Calculated properties

| Crystal | System | Theory | Remark | Result |
|---|---|---|---|---|
| unsupported 4-cation-layer (011) slab cleaved from ferroelectric o-ZrO2 (Pca21) | polar axis c, with 1 × (OH⁻ added on the positive face and H⁺ added on the negative face) per 38 Å² cell | PBEsol on r²SCAN+rVV10 geometries | not checked against measurements | surface energy (mean of both faces, relative to the crystal and free H2O at 0 K) 0.95 J/m²; energy relative to the bulk monoclinic (P21/c) phase and free H2O at 0 K 614.4 meV per cation; energy of the crystal that it was cut from relative to the bulk monoclinic (P21/c) phase 52.3 meV per cation |
| a free-standing (112) film of 8 cation layers cut from tetragonal (P42/nmc) Hf0.5Zr0.5O2 | indexed on a 3.6 × 3.6 × 5.2 Å cell, Hf and Zr in alternate planes, with 4 H2O taken up on each face per 37 Å² cell | r²SCAN on r²SCAN+rVV10 geometries | the same calculation in r2SCAN+rVV10 missed its lab check; it may have no barrier to the lower form; only metastable | surface energy (mean of both faces, relative to the crystal and free H2O at 0 K) -0.62 J/m² |
| unsupported 8-cation-layer HfO2 (112) slab cleaved from the tetragonal P42/nmc phase | indexed on a 3.6 × 3.6 × 5.2 Å cell, at -3% biaxial strain, bare | LDA on r²SCAN+rVV10 geometries | not checked against measurements; it may have no barrier to the lower form; only metastable | surface energy (mean of both faces, relative to the equally strained crystal) 1.85 J/m²; energy relative to the bulk monoclinic (P21/c) phase without strain 643.1 meV per cation; magnitude of the difference between its faces' vacuum levels 0.00 eV |